DFT results

interstitial H near the interface of Al2O3 on Ge(001), 1.8 Å into the amorphous Al2O3 from interface 1, the upper (001) face of Ge against Al2O3, bonded to 1 O at charge +1, bonded to 1 O at charge -1 | HSE06 (remark: one site in one model; the H stays a proton, with its electrons on the stack's own atoms; this method missed its lab check) | +1/-1 trap level above the germanium valence band edge: 0.59 eV | trap depth below the Ge conduction band, +1/-1 transition: 0.07 eV | Fermi level above the amorphous Al2O3 VBM at which charge states +1 and -1 have equal formation energy: 2.87 eV | Ec − E(+1/-1), amorphous Al2O3: 2.57 eV